Computed values

| Formula | Space group | Case | Method | E_vac − E_VBM [eV] |
|---|---|---|---|---|
| FrLuSe2 | R-3m, no. 166 | (11-20) facet, 10.3 Å thick film | HSE12s | 4.41 |
| Cs2NbSeCl5 | I4mm, no. 107 | (100) facet, 7.3 Å thick film | DFT (r2SCAN) | 6.55 |